DFT results

B2GP-PLYP-D3(BJ)//ωB97X-D3(BJ) gives I-atom loss on electron ionization of gaseous GaBr₂I (products: GaBr₂⁺ + I + 2 e⁻) (remark: not checked against measurements) a thermochemical reaction threshold ΔE(0 K) of 10.66 eV.
r²SCAN+rVV10 gives a slab of Mo(110) with preadsorbed O (0.50 ML, 2×1 pattern, threefold hollow positions) and 10.7 Cl atoms subsequently adsorbed per nm² (periodic surface cell, 1.12 nm² in area) (remark: a rebuilt layer, which a real surface needn't reach) an initial mean Bader charge of surface Mo later bonded to 1 added Cl of 0.47 e, an avg. Bader partial charge, surface Mo carrying 1 added Cl, after modification of 0.68 e, a mean length of the intact back bonds to Mo, O before the modification (surface Mo bonded to 1 Cl of the added atoms) of 2.589 Å and a mean length of the intact back bonds to Mo, O after the modification (surface Mo bonded to 1 Cl of the added atoms) of 2.587 Å.